Ta5Mo (Cmmm) / hybrid DFT (HSE06) / volume 18 Å³/atom
ScHf3Ti2 (P-62m) / rev-vdW-DF2 / volume 21 Å³/atom